Calculated properties

Sn4Ge2S3Te3 in P2/m, at 1.5 GPa
functional: WC
computed electronic band gap: 0.00 eV

ZnLaCa in I4mm, tetragonal, -1.6% [100] uniaxial strain
functional: DFT-PBEsol
computed electronic band gap: 0.00 eV

AlNi<sub>2</sub>PtSc<sub>4</sub> in R-3m, rhombohedral, under biaxial strain of -0.5% in the (0001) plane
functional: PBEsol+DMFT
computed electronic band gap: 0.00 eV

CdZnGe<sub>2</sub>P<sub>2</sub>As<sub>2</sub> in C2, monoclinic, +4.5% shear deformation between [010] and [100]
functional: DFT-PBEsol
computed electronic band gap: 0.28 eV

Ni<sub>2</sub>Co<sub>2</sub>Fe in R3m, rhombohedral
functional: DFT (LDA)
computed electronic band gap: 0.00 eV

Fe<sub>2</sub>Zr<sub>2</sub>GeSb in I-42d, tetragonal, without spin polarization
functional: v2-sregTM
computed electronic band gap: 0.00 eV

HgLi<sub>2</sub>Br<sub>4</sub> in Aem2, orthorhombic
functional: HISS
computed electronic band gap: 3.74 eV

Ga<sub>4</sub>AuPt<sub>3</sub>Sr<sub>2</sub> in P-4m2, tetragonal, under biaxial strain of +2% in the (001) plane
functional: mBEEF
computed electronic band gap: 0.00 eV